First-principles data

Within HSE06-D3(BJ)//r2SCAN+rVV10, the reaction N-H* + MgCp2 → N-Mg(C5H5)* + CpH (first ligand exchange) on β-Si3N4(0001) terminated with 6.0 NH2 and 6.0 NH groups per nm² (lateral cell area of 1.50 nm²) (remark: r2SCAN+rVV10 missed its lab check on barriers; a higher saddle may lie on the way; includes a rearrangement after desorption) is found to have an overall energy barrier including desorption (largest rise from any state to a later one) of 1.45 eV.
An O atom (bonded to 2 In and 2 Zn; 3.64 Å from the defect) at an O vacancy holding one H (charge +1; as H on metal; the missing O was bonded to 2 In, 1 Ga and 1 Zn; nearest metals Zn at 1.8 Å, In at 2.0 Å, In at 2.1 Å, Ga at 2.8 Å and Ga at 3.5 Å) in In-Ga-Zn oxide (amorphous, 3:1:2 metal atomic ratio) was studied in DFT-r2SCAN (remark: such values missed their lab check; a learned potential made the glass), where its C_Q(¹⁷O) equals 2.50 MHz and its asymmetry parameter η of the electric field gradient tensor equals 0.85.